[r2SCAN] thortveitite-type indium digermanate: ΔE_f = -1.9 eV atom⁻¹
[PBEsol] magnesium platinum aluminum germanide Mg3PtAl3Ge2 in P-62m, (10-10) facet, 11.7 Å slab: work function = 3.8 eV
[r2SCAN] CdZn5SSe5 in Cm, neutral Zn vacancy (site 5 of 5), 36-atom cell, from the pure elements: defect formation energy = 3.8 eV
[PBEsol] ordered AgCd0.5Zn1.5GaS4 in P1, Cu incorporated on the Zn sublattice (site 3 of 3), 1 out of 6 (remark: doubtful: the moment doesn't fit the electron count, so bands are partly filled on this k-mesh): net spin magnetization integrated over the cell = 0.521 μ_B, largest single-site spin moment (m_max) = 0.135 μ_B